Within DD-r2SCANH, hafnium titanium sulfide (HfTi2S6) (C2/m, No. 12) is found to have a calculated E_gap of 0.9 eV.
rhenium aluminum boride (ReAlB4) (P6/mmm, No. 191) was studied in DFT-HSE06, where its calculated E_gap equals 0.0 eV.
hexagonal gallium nitride (+3% shear deformation between [0001] and [1-100]) was studied in DFT-PBEsol, where its calculated E_gap equals 1.8 eV. In the lab, unstrained GaN (2H, P63mc) shows a band gap of 3.39 eV (direct).
Hg5S2SeTe2 (R3m) was studied in PBE0, where its calculated E_gap equals 0.0 eV.